Formula & Case & Theory & Remark & Result \\
\hline
amorphous Al2O3 film surface with an areal OH density of 7.2/nm² & (dimethylamino)dimethyl(3,3,3-trifluoropropyl)silane adsorbed, 10 Pa gas pressure, 1.11 nm² cell & transition-state theory on optB88-vdW//r²SCAN+rVV10 & not checked against measurements; one patch of a glass that a learned potential made; the slab has a lower form & log10 of the equilibrium fractional coverage by the intact molecule, ignoring reactions (250 °C) -3.1 \\
amorphous HfO2 with 6.7 OH per nm² & tetrakis(ethylmethylamido)hafnium adsorbed on a full inhibitor layer of bis(dimethylamino)dimethylsilane (bound by SiMe2(NMe2)2 + H* → SiC4H12N* + C2H7N; 1.7 per nm²), less one molecule per cell,, 1.19 nm² cell, gas at 10 Pa & transition-state theory on r²SCAN+rVV10 & not checked against measurements; crowded by its periodic images; one patch of a glass that a learned potential made; with estimated vibrations & log10 of the equilibrium fractional coverage by the intact molecule, ignoring reactions (250 °C) -3.0 \\
bare (110) face of tungsten & tetrakis(dimethylamido)molybdenum adsorbed on a full inhibitor layer of acetylacetone (enol) (bound by Hacac → C5H7O2* + ½ H2; 2.7 per nm²), less one molecule per cell,, 10 Pa gas pressure, 1.48 nm² cell & transition-state theory on rev-vdW-DF2//r²SCAN+rVV10 & not checked against measurements; it binds more strongly between the inhibitors; its electronic state is in doubt; rates may be too high at low temperature; with estimated vibrations & log10 of the equilibrium fractional coverage by the intact molecule, ignoring reactions (250 °C) -5.9 \\
bare Ru(0001) & (2,4-dimethylpentadienyl)(ethylcyclopentadienyl)ruthenium adsorbed on a full inhibitor layer of acetic acid (bound by AcOH → C2H3O2* + ½ H2; 7.6 per nm²), less one molecule per cell,, 1.57 nm² cell, gas at 10 Pa & transition-state theory on optB88-vdW//r²SCAN+rVV10 & not checked against measurements; with estimated vibrations & log10 of the equilibrium fractional coverage by the intact molecule, ignoring reactions (250 °C) -8.9 \\
bare (110) face of molybdenum & MoO2Cl2 adsorbed on a full inhibitor layer of butanoic acid (bound by nPrCOOH → C4H7O* + O* + ½ H2; 3.9 per nm²), 10 Pa gas pressure, 1.54 nm² cell & transition-state theory on optB88-vdW//r²SCAN+rVV10 & not checked against measurements; it binds more strongly between the inhibitors; the inhibitors move aside, over an unknown barrier; with estimated vibrations & log10 of the equilibrium fractional coverage by the intact molecule, ignoring reactions (400 °C) -6.2 \\
amorphous SiO2 film surface with an areal OH density of 4.1/nm² & MoCl5 adsorbed on a full inhibitor layer of butylphosphonic acid (bound by BuPO3H2 + OH* → PC4H10O3* + H2O; 3.4 per nm²), 10 Pa gas pressure, 1.45 nm² cell & transition-state theory on HSE06-D3(BJ)//r²SCAN+rVV10 & not checked against measurements; one patch of a glass that a learned potential made; the slab has a lower form; with estimated vibrations & log10 of the equilibrium fractional coverage by the intact molecule, ignoring reactions (400 °C) -7.6 \\
amorphous Si3N4 surface with 4.3 NH2 nm⁻² and 4.3 NH nm⁻² & RuO4 adsorbed on a full inhibitor layer of butanoic acid (bound by nPrCOOH + NH2* → C4H7O2* + NH3; 4.3 per nm²), less one molecule per cell,, 10 Pa gas pressure, 1.16 nm² cell & transition-state theory on r²SCAN+rVV10 & not checked against measurements; one patch of a glass that a learned potential made; the slab has a lower form; with estimated vibrations & log10 of the equilibrium fractional coverage by the intact molecule, ignoring reactions (250 °C) -7.4 \\